RPBE ΔSCF on r2SCAN+rVV10 geometries gives a surface Cu atom (bonded to 9 Cu, and to Mo of the adsorbate; 0.1 Å below the adsorbate-free surface's top heavy atom) beside reacted MoOCl4 (split into Cl3MoO (on Cu) and Cl (on Cu)) on bare Cu(111) (coverage 1.14 per nm²) (remark: its lab check passed, but had no case like this; other products may be lower) a Cu 2p3/2 core-electron binding energy (CEBE) from E_F on a scale anchored to one measured line of 932.92 eV and a ΔBE(Cu 2p3/2) vs. the substrate peak of 0.11 eV.